r2SCAN run on ordered In0.5Ga0.5N (P-4m2, no. 115), (100) biaxial strain, ε = +1% finished: energy relative to the unstrained cell = 2.581 meV/atom, mean in-plane stress, positive in tension = 3.240 GPa